Within DFT-HSE06, Na3InI2Cl4 (P-1) (remark: doubtful: it includes the strain energy of another functional's geometry) is found to have an E_mix (ref. Na3InCl6 and Na3InI6, both R-3) of 18.67 meV atom⁻¹.